First-principles data

## tetragonal P42/nmc Hf0.5Zr0.5O2 with Y and Ta substituting 3.12% and 3.12% of the cations, respectively, stress-free, one quasi-random Hf15Zr15YTaO64 cell
DFT-LDA results
remark: not checked against measurements
mean optical dielectric constant: 5.40